Compound  Symmetry  Method  Result
Ti4NiSi  P4/mcc, No. 124  r2SCAN  interband contribution to ε2 at 0.5 eV 79; interband contribution to ε2 at 0.75 eV 51; interband contribution to ε2 at 1 eV 46; interband contribution to ε2 at 1.25 eV 31; interband contribution to ε2 at 1.5 eV 26; interband contribution to ε2 at 2 eV 20
TiCd  P4/nmm  r2SCAN  interband contribution to ε2 at 0.5 eV 33; interband contribution to ε2 at 0.75 eV 42; interband contribution to ε2 at 1 eV 47; interband contribution to ε2 at 1.25 eV 32; interband contribution to ε2 at 1.5 eV 25; interband contribution to ε2 at 2 eV 24
EuCo2Si2  I4/mmm, No. 139  r2SCAN  interband contribution to ε2 at 3 eV 10; interband contribution to ε2 at 5 eV 6.8
Sc2TiZn3  P4/mmm  r2SCAN  interband contribution to ε2 at 0.5 eV 35; interband contribution to ε2 at 0.75 eV 15; interband contribution to ε2 at 1 eV 16; interband contribution to ε2 at 1.25 eV 20; interband contribution to ε2 at 1.5 eV 21; interband contribution to ε2 at 2 eV 18
Ca2CuAu3Al4  P-4m2, No. 115  r2SCAN  interband contribution to ε2 at 0.5 eV 114; interband contribution to ε2 at 0.75 eV 70; interband contribution to ε2 at 1 eV 35; interband contribution to ε2 at 1.25 eV 22; interband contribution to ε2 at 1.5 eV 17; interband contribution to ε2 at 2 eV 12
RhPd3Cu2  P4/mmm, No. 123  r2SCAN  interband contribution to ε2 at 3 eV 12; interband contribution to ε2 at 5 eV 5.5
CuTaTe2  P21/m  r2SCAN  interband contribution to ε2 at 0.5 eV 16; interband contribution to ε2 at 0.75 eV 9.9; interband contribution to ε2 at 1 eV 6.1; interband contribution to ε2 at 1.25 eV 7.5; interband contribution to ε2 at 1.5 eV 7.9; interband contribution to ε2 at 2 eV 8.4
La2Pd3AgAl4  P-4m2, No. 115  r2SCAN  interband contribution to ε2 at 3 eV 4.9; interband contribution to ε2 at 5 eV 6.0
IrPtZn4Ge2  P-6m2, No. 187  r2SCAN  interband contribution to ε2 at 3 eV 14; interband contribution to ε2 at 5 eV 10
filled β-Mn-type Mo3Pt2N  -  r2SCAN  interband contribution to ε2 at 0.5 eV 151; interband contribution to ε2 at 0.75 eV 77; interband contribution to ε2 at 1 eV 70; interband contribution to ε2 at 1.25 eV 51; interband contribution to ε2 at 1.5 eV 52; interband contribution to ε2 at 2 eV 39
Nb3GaN  Cmcm, No. 63  r2SCAN  interband contribution to ε2 at 0.5 eV 48; interband contribution to ε2 at 0.75 eV 38; interband contribution to ε2 at 1 eV 38; interband contribution to ε2 at 1.25 eV 32; interband contribution to ε2 at 1.5 eV 33; interband contribution to ε2 at 2 eV 26
Nb5In  P4/mmm, No. 123  r2SCAN  interband contribution to ε2 at 0.5 eV 69; interband contribution to ε2 at 0.75 eV 66; interband contribution to ε2 at 1 eV 57; interband contribution to ε2 at 1.25 eV 45; interband contribution to ε2 at 1.5 eV 37; interband contribution to ε2 at 2 eV 25
AgZn2In2  C2/c  r2SCAN  interband contribution to ε2 at 3 eV 7.5; interband contribution to ε2 at 5 eV 2.4
LaZnIn3  I4mm, No. 107  r2SCAN  interband contribution to ε2 at 3 eV 15; interband contribution to ε2 at 5 eV 4.9
Zr5Ni2Ir  I4/mcm, No. 140  r2SCAN  interband contribution to ε2 at 3 eV 17; interband contribution to ε2 at 5 eV 10
BaLaPt2Sb2  P-3m1, No. 164  r²SCAN+rVV10  interband contribution to ε2 at 0.5 eV 17; interband contribution to ε2 at 0.75 eV 19; interband contribution to ε2 at 1 eV 16; interband contribution to ε2 at 1.25 eV 22; interband contribution to ε2 at 1.5 eV 18; interband contribution to ε2 at 2 eV 9.0
Ti4RuAg  P4/mmm, No. 123  r2SCAN  interband contribution to ε2 at 3 eV 18; interband contribution to ε2 at 5 eV 8.4
LaScPd6  P4/mmm, No. 123  r2SCAN  interband contribution to ε2 at 3 eV 17; interband contribution to ε2 at 5 eV 9.8
ZrNb2AlB8  P6/mmm, No. 191  r2SCAN  interband contribution to ε2 at 0.5 eV 54; interband contribution to ε2 at 0.75 eV 31; interband contribution to ε2 at 1 eV 24; interband contribution to ε2 at 1.25 eV 28; interband contribution to ε2 at 1.5 eV 24; interband contribution to ε2 at 2 eV 25
CuAuSb2  Amm2, No. 38  r2SCAN  interband contribution to ε2 at 0.5 eV 80; interband contribution to ε2 at 0.75 eV 46; interband contribution to ε2 at 1 eV 25; interband contribution to ε2 at 1.25 eV 16; interband contribution to ε2 at 1.5 eV 13; interband contribution to ε2 at 2 eV 16
Y4AgAl12  Im-3m, No. 229  r2SCAN  interband contribution to ε2 at 0.5 eV 101; interband contribution to ε2 at 0.75 eV 45; interband contribution to ε2 at 1 eV 40; interband contribution to ε2 at 1.25 eV 32; interband contribution to ε2 at 1.5 eV 36; interband contribution to ε2 at 2 eV 27
NbVCoPt  Pmmm, No. 47  r2SCAN  interband contribution to ε2 at 3 eV 23; interband contribution to ε2 at 5 eV 9.5
NbBi  Pmma  r²SCAN+rVV10  interband contribution to ε2 at 0.5 eV 26; interband contribution to ε2 at 0.75 eV 30; interband contribution to ε2 at 1 eV 29; interband contribution to ε2 at 1.25 eV 34; interband contribution to ε2 at 1.5 eV 32; interband contribution to ε2 at 2 eV 26
La6Mg5Sn  Cmmm, No. 65  r2SCAN  interband contribution to ε2 at 3 eV 12; interband contribution to ε2 at 5 eV 4.9